DFT results

* monoclinic Hf0.5Zr0.5O2 (P21/c) alloyed with Ti at 12.5% of the metal sites, film constrained in plane to the (001) net of the polar phase, biaxially strained by +2%, own lowest-energy orientation, alloy modeled by one Hf14Zr14Ti4O64 SQS: r2SCAN+rVV10 average in-plane normal stress, (σ1 + σ2)/2, tension positive 0.0 GPa